[ωB97M-V//r2SCAN+rVV10] β-phase ZrF4(100), reaction Zr(NMe2)* + F* + HNMe2(g) → Zr(NMe2)2* + HF(g) at a top Zr atom (originally bonded to 6 F), A = 1.54 nm² per surface cell (remark: not checked against measurements; a state may be metastable): reaction energy of the ligand's uptake = 1.06 eV
[rev-vdW-DF2] reaction cyclo[C(CH2CH3)CH2CHCHCHCH]* → PhEt* + H* on Ru(0001), PhEt: ethylbenzene (remark: not checked against measurements): reaction energy relative to isolated adsorbed species, without coadsorbate interactions = -0.67 eV
[r2SCAN ΔSCF on r2SCAN+rVV10 geometries] bare NiSi(010), in the setting Pnma, whose b is the shortest axis, C atom (in CH2F; bonded to 2 H and F, and to Si of the surface) of reacted CH2F2 (split into CH2F (on Si) and F (on Si)), coverage 0.89 per nm² (remark: its lab check passed, but had no case like this; the thin slab distorts; the surface is metastable, as it has a lower form; other products may be lower): C 1s core-level binding energy relative to EF (calibrated against one experimental peak) = 285.47 eV
[r²SCAN] a-InGaZnO4 (low density, 4.75 g/cc), O atom (neighbours Ga at 1.82 Å (which has 3 O), Ga at 1.88 Å (4 O), In at 2.21 Å (5 O); 2.78 Å from the defect) at an O vacancy (charge +1; the missing O was bonded to 2 In and 1 Ga; nearest metals Ga at 1.9 Å, In at 2.0 Å, In at 2.5 Å, Ga at 3.3 Å and In at 3.7 Å) (remark: a learned potential made the glass; this form is never the stable one in HSE06): Ns↑ − Ns↓ in the atom's PAW sphere = 0.004 electrons, p component of the local spin magnetization in the PAW sphere = 0.060 electrons
[ωB97M-V//ωB97X-D3(BJ)] cleavage of the RhI2–I bond in gas-phase RhI3 (remark: not checked against measurements; includes a large, rough spin-orbit shift; a ground state's spin is unsure): bond dissociation energy at 0 K = 1.40 eV
[a mean-field microkinetic model on optB88-vdW//rev-vdW-DF2 (worse than guessing on published processes)] thermal TiSi2 ALD on Si-terminated C49-TiSi2(021) (a < c < b) using TiCl4/SiH3Cl cycles, doses: 10 Pa for 2 s then 100 Pa for 10 s, with 5 s purges (remark: this model missed its lab check; some by-products' volatility is assumed; saturation is unsure, as dense layers rebuild the surface; self-limited growth): net Si growth per cycle at 300 °C = 0.75 atoms/nm², net Ti growth per cycle at 300 °C = 0.37 atoms/nm², net Si growth per cycle at 400 °C = 1.6 atoms/nm², net Ti growth per cycle at 400 °C = 0.80 atoms/nm²
[ωB97M-V//ωB97X-D3(BJ)] gas-phase dissociative ionization e⁻ + AsH2Et → AsHEt + H⁺ + 2 e⁻ (remark: not checked against measurements): thermodynamic energy threshold E_thr at 0 K = 16.54 eV
[r2SCAN+rVV10//rev-vdW-DF2] the reaction MoH2* → MoH* + H* on Si-terminated tetragonal MoSi2(112) (remark: this method puts whole depositions too far uphill): reaction energy relative to isolated adsorbed species, without coadsorbate interactions = -0.08 eV
[r2SCAN with a full core hole] amorphous In-Ga-Zn oxide (In:Ga:Zn = 1:1:2), O atom (of a hydroxyl; neighbours Ga at 1.87 Å (which has 4 O), Zn at 1.93 Å (4 O); H at 1.012 Å; 1.01 Å from the defect) at interstitial H (charge +1; as a hydroxyl; nearest metals Zn at 2.3 Å, Ga at 2.4 Å, Ga at 2.7 Å, Zn at 2.9 Å and Zn at 3.1 Å), 1 eV broadening, energy scale calibrated to ZnO's measured peak (remark: such values missed their lab check; a learned potential made the glass; includes a lasting rearrangement of the glass): oxygen K-edge XAS onset (0.25 Mb cross-section threshold) = 533.67 eV, spectral centroid Ec of the oxygen K-edge absorption in the range 528 to 548 eV = 539.68 eV, photon energy of the 1st of 3 absorption maxima at the oxygen K edge = 535.8 eV, position of the 2nd of 3 oxygen K-edge absorption peaks = 538.6 eV, O K-edge XANES peak position (peak 3 of 3) = 546.9 eV
[PBEsol (partly with r2SCAN force constants) + T-matrix and Boltzmann transport] GaAs (gallium(III) arsenide), antimony incorporated on the gallium sublattice (SbGa), defect charge +1, spin moment 1 μB, 1×10²⁰ defects per cm³, phonon-electron scattering not included (remark: the same calculation in r2SCAN missed its lab check on dopants that give free carriers; leaves out scattering by the defect's spin or reorientation; from a small supercell, whose images affect the defect strongly): mean phonon-defect scattering rate τ⁻¹ at 0.5 THz from the mass perturbation VM alone = 0.0080 ns⁻¹, mean phonon-defect scattering rate τ⁻¹ at 1 THz from the mass perturbation VM alone = 0.20 ns⁻¹, mean phonon-defect scattering rate τ⁻¹ at 1.5 THz from the mass perturbation VM alone = 3.1 ns⁻¹, mean phonon-defect scattering rate τ⁻¹ at 2 THz from the mass perturbation VM alone = 18 ns⁻¹, mean phonon-defect scattering rate τ⁻¹ at 3 THz from the mass perturbation VM alone = 10 ns⁻¹, mean phonon-defect scattering rate τ⁻¹ at 4 THz from the mass perturbation VM alone = 3.4 ns⁻¹
[optB88-vdW//rev-vdW-DF2] surface reaction TaI2(ads) + H(ads) → TaI(ads) + HI(ads) on N-terminated ε-TaN(10-11) (remark: the same calculation in rev-vdW-DF2 missed its lab check; no saddle, and the path may rise further): barrier along the proposed path, relative to the separately adsorbed reactants = 2.94 eV
[ωB97M-V//ωB97X-D3(BJ)] gaseous FeBr2(CO)2, name: dibromodicarbonyliron: lowest-energy spin multiplicity = 5
[r2SCAN+rVV10//rev-vdW-DF2] surface dissociation step CHNH2* + * → CHNH* + H* on Co/Si-terminated CoSi2(110) (remark: not checked against measurements): reaction energy relative to isolated adsorbed species, without coadsorbate interactions = -0.11 eV
[PBEsol (partly with r2SCAN force constants) + T-matrix and Boltzmann transport] β-gallia (space group C2/m), lanthanum incorporated on the gallium sublattice (LaGa), octahedral Ga position, charge q = 0, defect density 1e20 cm⁻³, BTE-RTA at 300 K (remark: the same calculation in r2SCAN missed its lab check): phonon frequency at 50% cumulative lattice thermal conductivity = 2.3 THz, phonon mean free path (MFP) at which cumulative κ reaches 50% of the total = 33 nm
[LC-ωPBE-D3(BJ)/SMD//B3LYP-D4] Si–N bond-breaking reaction of Si(NH2)3-NH2 (a cluster representing silicon nitride) with HF and acetic acid in water, microsolvated by 3 additional H2O, c(preassociated etchant) = 1 mol/L, associative path (remark: this method missed its lab check): TS5 Gibbs free energy w.r.t. reactants at infinite separation (H transfer, 25 °C) = -57.0 kJ mol⁻¹, ΔG(INT5, adduct) at 25 °C relative to separated reactants = -117.3 kJ mol⁻¹, G_rel of the 6th TS (Si–N bond scission, T = 25 °C, zero at separated reactants) = -73.2 kJ mol⁻¹, ΔG of the product complex vs. separated reactants (25 °C) = -125.6 kJ mol⁻¹
[r2SCAN+rVV10] free-standing rock-salt (Fm-3m) AlN(100) slab with 12 cation layers, no adsorbates (remark: the same calculation in HSE06 missed its lab check; the k-mesh can miss a band edge): bulk-referenced ionization potential (average of the two surfaces) = 4.85 eV
[GGA-PBEsol] α-cristobalite SiO2(101) with a surface NH2 density of 4.9 nm⁻², band of the rock of NH2 bonded to Si (mixed with the motion of the slab's own bonds; Si-N stretch of NH2 bonded to Si; 9 modes per cell), A_cell = 1.6 nm² (remark: not checked against measurements; one of several forms of this termination; rough, from few k-points): IR intensity per cell summed over both in-plane directions = 970 km/mol
[ωB97X-D3(BJ)] gaseous Ru(allyl)Cl(CO)⁺, doublet, cation of: (allyl)(carbonyl)chlororuthenium: Hirshfeld charge on Ru = 0.62 e, q_Hirshfeld(allyl) = 0.34 e, Hirshfeld charge on Cl = -0.10 e, carbonyl ligand Hirshfeld charge q(CO) = 0.14 e, Hirshfeld ρs(Ru) = 0.86, Hirshfeld spin population on the allyl ligand = 0.02
[GGA-PBEsol] Ag_2 on clean ZrN(100), before reaction with the surface (remark: the same calculation in r2SCAN+rVV10 missed its lab check; the program warned about an electronic state): energy of the heaped or upright form less the flat-lying form = 0.52 eV
[RPBE] the Al vacancy on Al/Sc-terminated L12 Al3Sc(100), ideal cut, lowest-energy termination (remark: not checked against measurements; uses lower magnetic states in which it wasn't relaxed): E_form^eff (T = 300 °C, vs. bulk crystal at exact stoichiometry) = 1.00 eV
[GGA-PBEsol] P21/c Hf0.5Zr0.5O2 co-doped with 6.25% Y and 3.12% Ge on the cation sublattice, charge-compensated by vacancies on 1.56% of O sites, σ = 0, single SQS configuration, Zr15Hf14Y2GeO63 (remark: not checked against measurements): ΔE relative to the polar Pca2_1 phase = -43.4 meV per formula unit
[B3LYP-D4/C-PCM] first transition state in the aqueous cleavage of the Si-H bond of Si(OH)2F-H by HF, 3 further explicit waters, etchant at 1 mol/L, associative path; at this point: Si-F forms and 2 H transfers: distance between the central Si and the leaving H = 1.462 Å, imaginary frequency magnitude = 180 cm⁻¹, forming Si–F bond distance = 2.292 Å, angle between the incoming and leaving groups at the reaction center = 79 degrees
[ωB97M-V//ωB97X-D3(BJ)] the gas-phase dissociation Ir(allyl)⁺ → Ir + allyl⁺ (remark: not checked against measurements; unsure, as CCSD(T) disagrees; includes a large, rough spin-orbit shift): dissociation energy at 0 K = 4.07 eV
[r2SCAN-D4//ωB97X-D3(BJ)] gas-phase dissociative ionization e⁻ + AlH2Et → AlHEt + H⁺ + 2 e⁻ (remark: not checked against measurements): thermodynamic energy threshold E_thr at 0 K = 17.02 eV